Simulation summary

Calculations on W2IrNi (space group Pmm2, #25) (-3% uniaxial strain along [100]) with PBEsol yield a lowest optical-branch frequency at the BZ center (negative for an imaginary mode) of 93.57 cm^-1.

With rVV10, we obtain for TlCdFCl2 (space group P2_1/m, #11) a lowest optical-branch frequency at the BZ center (negative for an imaginary mode) of 33.41 cm^-1.

Calculations on cubic MnZrF6 (space group Fm-3m) with AM05 yield a lowest optical-branch frequency at the BZ center (negative for an imaginary mode) of 33.96 cm^-1.

Calculations on MoCuAl4 (space group R-3m, #166) with PET-MAD-S 1.6 (machine-learned potential) yield a lowest optical-branch frequency at the BZ center (negative for an imaginary mode) of 144.9 cm^-1.

With r2SCAN, we obtain for MgAuZn2Se4 (space group I-42m, #121) a lowest optical-branch frequency at the BZ center (negative for an imaginary mode) of 34.87 cm^-1.

Calculations on Sn4PbGeS2Te4 (space group Cm, #8) with r2SCAN yield a lowest optical-branch frequency at the BZ center (negative for an imaginary mode) of 35.53 cm^-1.

With r2SCAN, we obtain for ZrAuAl (space group P6_3/mmc, #194) (-3% uniaxial strain along [11-20]) a lowest optical-branch frequency at the BZ center (negative for an imaginary mode) of -124.1 cm^-1.

With SevenNet-l3i5+D3(BJ) (machine-learned potential), we obtain for Bi4As2Se3 (space group P-3m1, #164) a lowest optical-branch frequency at the BZ center (negative for an imaginary mode) of 29.31 cm^-1.

Calculations on SrYNO (space group P4/mmm, #123) with PBEsol yield a lowest optical-branch frequency at the BZ center (negative for an imaginary mode) of -182.1 cm^-1.

Calculations on ordered Sn0.125Ge0.875 (space group P-4m2, #115) with LDA yield a lowest optical-branch frequency at the BZ center (negative for an imaginary mode) of 56.91 cm^-1.

Calculations on Ti2MoRu (space group Fm-3m, #225) with LDA yield a lowest optical-branch frequency at the BZ center (negative for an imaginary mode) of 186.0 cm^-1.

Calculations on Sr2SnI6 (space group C2/m, #12) (+1.5% biaxial strain in the (001) plane) with PET-OMat-S+D3(BJ) (machine-learned potential) yield a lowest optical-branch frequency at the BZ center (negative for an imaginary mode) of 17.46 cm^-1.

With r2SCAN, we obtain for CaLaRu2Sn2 (space group P4mm, #99) (+4.5% biaxial strain in the (001) plane, other dimensions held) a lowest optical-branch frequency at the BZ center (negative for an imaginary mode) of 68.61 cm^-1.

Calculations on L12 VPd3 (+2.4% biaxial strain in the (111) plane, other dimensions held) with PBEsol (remark: not the ground state) yield a lowest optical-branch frequency at the BZ center (negative for an imaginary mode) of 117.8 cm^-1.

Calculations on V2MnFeRu4 (space group I4/mmm) with r2SCAN yield a lowest optical-branch frequency at the BZ center (negative for an imaginary mode) of 103.2 cm^-1.

Calculations on MgAu2F8 (space group C2/m, #12) (-3% biaxial strain in the (001) plane) with rVV10 yield a lowest optical-branch frequency at the BZ center (negative for an imaginary mode) of -31.18 cm^-1.

With HSE06, we obtain for Cd5Se3Te2 (space group R3m) (+0.75% uniaxial strain along [0001]) a lowest optical-branch frequency at the BZ center (negative for an imaginary mode) of 22.78 cm^-1.

With PBEsol, we obtain for MoPd3 (space group I4/mmm, #139) a lowest optical-branch frequency at the BZ center (negative for an imaginary mode) of 146.1 cm^-1.

With SevenNet-l3i5 (machine-learned potential), we obtain for ordered Mg0.75Zn0.25Se (space group P4/mmm, #123) a lowest optical-branch frequency at the BZ center (negative for an imaginary mode) of -72.28 cm^-1.

With r2SCAN, we obtain for SrCaPt2Zn (space group Imm2, #44) a lowest optical-branch frequency at the BZ center (negative for an imaginary mode) of 84.07 cm^-1.

With PBEsol, we obtain for SiO2 (space group P21) a lowest optical-branch frequency at the BZ center (negative for an imaginary mode) of 37.43 cm^-1, an orientationally averaged electronic relative permittivity εr,∞ of 2.226 and a static refractive index n(0) averaged over directions of 1.492. When SiO2 (amorphous) is measured, the refractive index is 1.46 (infrared). When SiO2 (α-quartz, P3121) is measured, the electronic permittivity is 2.4.

With HSE06, we obtain for SbRh3 (space group Pm-3m, #221) a lowest optical-branch frequency at the BZ center (negative for an imaginary mode) of 124.3 cm^-1.

Calculations on Sn2Ge2SSe3 (space group Pm) (+3% biaxial strain in the (001) plane, other dimensions held) with rVV10 yield a lowest optical-branch frequency at the BZ center (negative for an imaginary mode) of 24.30 cm^-1.

With HSE06, we obtain for In4GaP4Sb (space group Imm2) (at 3 GPa) a lowest optical-branch frequency at the BZ center (negative for an imaginary mode) of 36.40 cm^-1.